Simulation summary

GW (G₀W₀@HSE06) run on Sr3ZrTi2O9 (No. 164) finished: calculated direct band gap = 4.530 eV
mBEEF run on HfZrTiSe6 (No. 8) finished: calculated direct band gap = 0.397 eV
rVV10 run on C6H6In2F2Se4 (No. 2), P = 1 GPa finished: calculated direct band gap = 2.421 eV
GW (G₀W₀@r²SCAN) run on Ga2Si2P3Br3, freestanding sheet finished: calculated direct band gap = 3.788 eV
GW (G₀W₀@HSE06) run on cotunnite HfO2 (Pnma) finished: calculated direct band gap = 5.212 eV, median optical excitation energy = 10.85 eV; vs experiment: HfO2 (phase not stated): smallest direct gap 5.9 eV
r²SCAN50 run on MgC2 (No. 136) finished: calculated direct band gap = 6.597 eV
DD-r²SCANH run on KAlO2 (Pbca), -1.6% biaxial strain in the (001) plane finished: calculated direct band gap = 8.335 eV
DFT-r2SCAN run on LiNa2VSe4 (No. 121) finished: calculated direct band gap = 1.029 eV
HISS run on UCdO4 (Cmmm) finished: calculated direct band gap = 4.859 eV
DFT-HSE06 run on CaPO3 (No. 148) finished: calculated direct band gap = 3.687 eV, hole effective mass mh* harmonically averaged over directions = 0.890 mₑ, median optical excitation energy = 8.892 eV
DFT-HSE06 run on Cs2NaNF6 (Fm-3m), at 3 GPa finished: calculated direct band gap = 4.340 eV, hole effective mass mh* harmonically averaged over directions = 6.414 mₑ
DFT-HSE06 run on ZnInGeAs3 (No. 8) (remark: doubtful) finished: calculated direct band gap = 0.297 eV
DFT-HSE06 run on CsCoS2 (No. 160), at the lattice parameters of CsIrS2 finished: calculated direct band gap = 1.970 eV, hole effective mass mh* harmonically averaged over directions = 1.364 mₑ
DFT (LDA) run on TiS2Br2 (No. 12) finished: calculated direct band gap = 0.821 eV
HSE06+D3 run on nitronium nitrate (N2O5), P = 1 GPa finished: calculated direct band gap = 3.184 eV
rev-vdW-DF2 run on GaSCl (No. 160) finished: calculated direct band gap = 2.408 eV